First-principles data

SCAN+rVV10 predicts that tetragonal ordered Mg0.5Cd0.5SnSb2 [I-4] has an average volume per atom of 34.2 Å³/atom. PBEsol predicts that monoclinic Na2S2O5 [P21/m] has an electron effective mass m* of 1.64 m_e.